DFT results

We ran HSE06-D3(BJ)//r2SCAN+rVV10 on the etch step (*O)2SiF2 + HF(g) + H2O(g) → (*O)SiF3 + *OH + H2O(g) (HF breaking the Si-O back bond, with H2O as the proton's relay) on α-quartz SiO2(0001) with 9.7 F per nm² (1.44 nm² cell) (remark: r2SCAN+rVV10 missed its lab check on barriers; a barrierless path may exist; the saddle may be that of another motion) and found that its activation energy E_a with respect to the adsorbed reactant state is 0.87 eV, its relative TS energy (separated reactants = 0) is 0.16 eV and its reverse barrier from the adsorbed products is 0.63 eV.